First-principles data

| Crystal | Case | Method | Remark | Stable charge state q at E_F = E_V (4H-SiC) [e] | q at E_F = E_CBM (4H-SiC) [e] |
|---|---|---|---|---|---|
| C vacancy near the interface of SiO2 on 4H-SiC(11-20) | 6.8 Å into the 4H-SiC from interface 2, at a site bonded to 4 Si | TASK | one site in one model; shallow levels aren't counted | 2 | -2 |